DFT results

BiCa2NbO6 (Amm2, orthorhombic), keeping the Sr2BiNbO6 lattice | r2SCAN (remark: doubtful) | hole mass (harmonic mean over directions) 2.274 m_e
Au3S2TaTe2 (Cmm2, orthorhombic), ε_biax = -2.4% in the (010) plane | LDA | hole mass (harmonic mean over directions) 0.250 m_e | energy relative to the unstrained cell 9.366 meV/atom | mean in-plane stress, positive in tension -2.446 GPa
HfO6Pb2Zr (Pmm2, orthorhombic), keeping the Pb2HfTiO6 lattice | PBE (remark: doubtful) | hole mass (harmonic mean over directions) 0.512 m_e
Ca2H4MgO10P2 (P-1, triclinic), biaxially strained by +2% in the (001) plane, cell otherwise fixed | vdW-DF-C09 | hole mass (harmonic mean over directions) 3.106 m_e
MgSe7Zn6 (R3m, rhombohedral), biaxially strained by +1.6% in the (0001) plane, cell otherwise fixed | PBE | hole mass (harmonic mean over directions) 0.290 m_e | energy relative to the unstrained cell 4.492 meV/atom | mean in-plane stress, positive in tension 1.962 GPa
Cu3PS3 (R3c, rhombohedral) | r2SCAN | hole mass (harmonic mean over directions) 0.641 m_e
AlAsO4 (P3121, trigonal), ε_biax = +4.5% in the (0001) plane | PBEsol (remark: doubtful) | hole mass (harmonic mean over directions) 3.284 m_e
Cd2SSe (R3m, rhombohedral), strained +3.6% in shear between [11-20] and [0001] | vdW-DF2 (remark: doubtful: the gap is so narrow that the bands may be inverted) | hole mass (harmonic mean over directions) 0.127 m_e
Pb6S5Se (P-3m1, trigonal), biaxially strained by +4.5% in the (0001) plane, cell otherwise fixed | r2SCAN | hole mass (harmonic mean over directions) 0.203 m_e
GeO4Zr (P4/nbm, tetragonal) | LDA (remark: doubtful) | hole mass (harmonic mean over directions) 2.543 m_e
Al4S2SeTe (Pm, monoclinic) | PBEsol+SOC | hole mass (harmonic mean over directions) 0.846 m_e
CGe2O6 (C2, monoclinic), strained +1.5% in shear between [010] and [100] | WC | hole mass (harmonic mean over directions) 3.711 m_e
O6Pb2TiZr (Fm-3m, cubic) | PBE | hole mass (harmonic mean over directions) 0.490 m_e | shear modulus (Hill average) 20.59 GPa | Young's modulus (Hill average) 59.30 GPa | elastic constant C11 286.2 GPa | elastic constant C12 103.8 GPa; vs expt.: PbZr0.5Ti0.5O3 (alloy): shear modulus 30 GPa (ceramic, sample possibly porous)
CO8Si3 (P3, trigonal) | revPBE | hole mass (harmonic mean over directions) 1.743 m_e
AlGaP2 (P-4m2, tetragonal) | optB88-vdW | hole mass (harmonic mean over directions) 0.276 m_e | shear modulus (Hill average) 49.87 GPa | Young's modulus (Hill average) 123.8 GPa | elastic constant C11 155.7 GPa | elastic constant C12 27.53 GPa
MgO2Sn (P4mm, tetragonal), under an applied pressure of 6 GPa | PBE+D3(BJ) | hole mass (harmonic mean over directions) 0.539 m_e
Ba3HfZr2O9 (Cmm2), on the lattice of Ba3HfTi2O9 | PBEsol (remark: doubtful) | hole mass (harmonic mean over directions) 1.156 m_e
AlCaF6Li (LiCAF), ε_biax = -1.5% in the (0001) plane | PBEsol (remark: doubtful) | hole mass (harmonic mean over directions) 8.486 m_e
BaSrHf2O6 (P4/mmm), -2% biaxial strain in the (001) plane | revTPSS (remark: doubtful) | hole mass (harmonic mean over directions) 1.196 m_e
Al3N6Sc2Y (Cm, monoclinic) | AM05 (remark: doubtful) | hole mass (harmonic mean over directions) 2.721 m_e
Al2AsP (R3m, rhombohedral) | revPBE+D3 | hole mass (harmonic mean over directions) 0.282 m_e
Sc2Ge2Se5 (P-3m1) | LDA | hole mass (harmonic mean over directions) 0.773 m_e | shear modulus (Hill average) 25.61 GPa | Young's modulus (Hill average) 64.68 GPa | elastic constant C11 109.7 GPa | elastic constant C12 28.75 GPa
Na2O3Te (Pma2, orthorhombic), under uniaxial strain of +1.5% in the [100] direction, other dimensions fixed | PBEsol | hole mass (harmonic mean over directions) 1.812 m_e | energy relative to the unstrained cell 1.048 meV/atom | uniaxial stress, positive in tension 1.387 GPa
Al2N4ScY (Pmm2, orthorhombic), ε_biax = -3% in the (001) plane | PBE | hole mass (harmonic mean over directions) 0.433 m_e | energy relative to the unstrained cell 28.77 meV/atom | mean in-plane stress, positive in tension -14.48 GPa